Within r²SCAN with HSE06 band edges, the Ag_{i} defect in cubic ordered ZnSe0.25S0.75 (P-43m, #215) (alloy with an ordered atomic arrangement) (remark: a lower state may be missing; a further charge may be stable) is found to have a maximum stable charge state, q_max of 1 e and a lowest stable charge state of -1 e.
The Sn_{Mg} defect in cubic ordered Mg0.25Zn0.75Se (P-43m, #215) (alloy with an ordered atomic arrangement) was studied in r²SCAN with HSE06 band edges (remark: a further charge may be stable), where its maximum stable charge state, q_max equals 2 e and its lowest stable charge state equals 0.00 e.
Ir on B's site in cubic BAs (F-43m) was studied in r²SCAN with HSE06 band edges (remark: a charge may not be stable), where its maximum stable charge state, q_max equals 2 e.
Within r²SCAN with HSE06 band edges, Nb on Ba's site in rhombohedral BaTiO3 (R3m) (remark: a further charge may be stable) is found to have a maximum stable charge state, q_max of 3 e.
The Li_{Y} defect in monoclinic Al3 N4 Y1 (Cm, #8) (alloy with an ordered atomic arrangement) was studied in HSE06 (remark: a further charge may be stable), where its maximum stable charge state, q_max equals 2 e and its lowest stable charge state equals -2 e.
The Ni_{Al} defect in tetragonal ordered In0.5Al0.5P (P-4m2, #115) was studied in HSE06 (remark: this method missed its lab check), where its maximum stable charge state, q_max equals 0.00 e and its lowest stable charge state equals -2 e.
Within HSE06, the Re_{W} defect in monoclinic WO3 (tungsten(VI) oxide) (P21/c, #14) (remark: a lower state may be missing; a further charge may be stable) is found to have a maximum stable charge state, q_max of 1 e and a lowest stable charge state of -1 e.
The H_{i} defect in rhombohedral bismuth(III) selenide was studied in r²SCAN+rVV10 with HSE06 band edges (remark: a lower state may be missing; this method missed its lab check), where its maximum stable charge state, q_max equals 1 e and its lowest stable charge state equals 0.00 e.
The Rh_{Al} defect in cubic ordered AlSb0.75As0.25 (P-43m, #215) (alloy with an ordered atomic arrangement) was studied in DD-RSH-CAM (remark: a lower state may be missing), where its maximum stable charge state, q_max equals 1 e.
The K_{i} defect in rhombohedral aluminium fluoride was studied in DD-RSH-CAM (remark: a lower state may be missing; a further charge may be stable; this method missed its lab check), where its maximum stable charge state, q_max equals 1 e and its lowest stable charge state equals 0.00 e.
The Re_{Sc} defect in cubic scandia (substitutional site 8a, coordination number 6 with O ligands, mean bond length at the site 2.12 Å) was studied in HSE06, where its maximum stable charge state, q_max equals 4 e.
The Cd_{Sb} defect in rhombohedral antimony(III) telluride (R-3m, #166) was studied in HSE06 (remark: this method missed its lab check), where its maximum stable charge state, q_max equals 0.00 e and its lowest stable charge state equals -1 e.
Be on Si's site in Si2CN4 (Aea2) was studied in r²SCAN with HSE06 band edges (remark: a further charge may be stable), where its maximum stable charge state, q_max equals 0.00 e and its lowest stable charge state equals -2 e.
Within DD-RSH-CAM, Ca on Bi's site in Aurivillius-phase SrBi2Ta2O9 (Cmc21) (remark: this method missed its lab check) is found to have a maximum stable charge state, q_max of 1 e and a lowest stable charge state of -1 e.
Within DD-RSH-CAM, the Li_{i} defect in cubic ordered In0.75Al0.25As (P-43m, #215) (alloy with an ordered atomic arrangement) (remark: a lower state may be missing; this method missed its lab check) is found to have a maximum stable charge state, q_max of 1 e and a lowest stable charge state of 0.00 e.
Within HSE06, the Hf_{Sb} defect in monoclinic Bi1 Sb1 Te3 (P2/m, #10) (alloy with an ordered atomic arrangement) (remark: a further charge may be stable; this method missed its lab check) is found to have a maximum stable charge state, q_max of 1 e and a lowest stable charge state of 0.00 e.